Crystal	System	Method	Remark	Result
bare TiN(100)	reaction [C11H19O2]* + Ru(tmm)(CO)3 → [C11H19O2]Ru(tmm)(CO)2* + CO (Ru(tmm)(CO)3 = tricarbonyl(trimethylenemethane)ruthenium) at a full inhibitor layer of 2,2,6,6-tetramethyl-3,5-heptanedione (enol) (bound by Hthd → C11H19O2* + ½ H2; 1.7 per nm²), 1.78 nm² cell	optB88-vdW//r2SCAN+rVV10	not checked against measurements; from a constrained structure, not a true saddle	ΔE$_{TS}$ (vs. separated reactants) 3.88 eV; ΔE‡ (from the adsorbed state) 4.52 eV
bare Ru(0001) surface	tricarbonyl(trimethylenemethane)ruthenium adsorbed on a full inhibitor layer of pinacolborane (bound by HBpin → BC6H12O2* + ½ H2; 2.5 per nm²), 1.57 nm² cell, gas at 10 Pa	transition-state theory on r2SCAN+rVV10	not checked against measurements; with estimated vibrations	log10(θ) at adsorption-desorption equilibrium for the intact molecule, 250 °C, reactions ignored -9.6
amorphous Al2O3 with 7.2 OH per nm²	MoO2Cl2 adsorbed on a full inhibitor layer of octylphosphonic acid (bound by OctPO3H2 → OctPO3H2*; 4.5 per nm²), less one molecule per cell,, 1.11 nm² cell	transition-state theory on ωB97M-V//r2SCAN+rVV10	not checked against measurements; one patch of a glass that a learned potential made; the reference layer relaxed to a lower form; the slab has a lower form; with estimated vibrations	Arrhenius parameter E$_{a}$ of molecular desorption at 400 °C 1.02 eV; log10 of the rate constant for non-dissociative desorption in s⁻¹ at 250 °C 7.4; log10 of the rate constant for non-dissociative desorption in s⁻¹ at 400 °C 9.6; log10 of the rate constant for non-dissociative desorption in s⁻¹ at 550 °C 11.0
clean distorted cubic-phase TaN(100)	reaction MoO2Cl2 → MoOCl2* + O* at a full inhibitor layer of aniline (bound by aniline → C6H6N* + ½ H2; 3.9 per nm²), 1.54 nm² cell, gas at 10 Pa	transition-state theory on rev-vdW-DF2//r2SCAN+rVV10	not checked against measurements; from a constrained structure, not a true saddle; its electronic state is in doubt; other bonds change too; the ideal slab's distortion is peculiar to this cell; with estimated vibrations	log10(k$_{rev}$/s⁻¹) at 400 °C 0.9; log10 of the probability of reaction per gas-surface collision at 400 °C -3.1